r²SCAN+rVV10 run on AuS2Se3Sn6 [C2/m, no. 12] finished: band centre from the Fermi level (filled shells, Se 4p) = -3.77 eV, electrons per atom (filled shells, S 3p) = 4.6, band centre from the Fermi level (filled shells, S 3p) = -4.02 eV
r²SCAN run on GeSe3Y4 [Cmmm, no. 65] finished: band centre from the Fermi level (filled shells, Se 4p) = -4.96 eV
r²SCAN run on C2Nb4NiS4 [P2/m, no. 10] finished: band centre from the Fermi level (filled shells, S 3p) = -4.37 eV
r²SCAN+rVV10 run on Al4Ba5Bi5 [P4nc, no. 104] finished: band centre from the Fermi level (filled shells, Bi 6p) = -1.53 eV
r²SCAN run on PS2SnY4 [P2/m, no. 10] finished: band centre from the Fermi level (filled shells, P 3p) = -3.17 eV, electrons per atom (filled shells, S 3p) = 4.7, band centre from the Fermi level (filled shells, S 3p) = -4.99 eV
r²SCAN+rVV10 run on S6Se2Ta3W [Imm2, no. 44] finished: band centre from the Fermi level (filled shells, S 3p) = -3.41 eV
r²SCAN+rVV10 run on Bi3InPd [C2/m, no. 12] finished: band centre from the Fermi level (filled shells, Bi 6s) = -10.86 eV, electrons per atom (filled shells, Bi 6p) = 3.0, band centre from the Fermi level (filled shells, Bi 6p) = -3.00 eV
r²SCAN+rVV10 run on La8GeP5 [I-4] finished: band centre from the Fermi level (filled shells, Ge 4p) = -1.58 eV, electrons per atom (filled shells, P 3p) = 3.7, band centre from the Fermi level (filled shells, P 3p) = -2.77 eV
r²SCAN run on S3TcU [Pnma, no. 62] finished: band centre from the Fermi level (filled shells, S 3p) = -4.21 eV
r²SCAN+rVV10 run on BaLa3Se4 [Cmmm] finished: band centre from the Fermi level (filled shells, Se 4p) = -4.27 eV
r²SCAN+rVV10 run on Sn4AsTe2Se [P2/m] finished: band centre from the Fermi level (filled shells, Se 4p) = -3.48 eV
r²SCAN run on Ge2SSe3Y6 [C2/m, no. 12] finished: band centre from the Fermi level (filled shells, Se 4p) = -4.71 eV, electrons per atom (filled shells, S 3p) = 4.7, band centre from the Fermi level (filled shells, S 3p) = -5.26 eV